Calculated properties

Compound & Theory & Shortest distance across [Å] & Interface dipole [eV] \\
\hline
I$\bar{4}$ BPO$_{4}$(100) with a P6$_{3}$/mmc Ti$_{2}$AlN(0001) overlayer & r2SCAN+rVV10 & 2.03 & -0.659 \\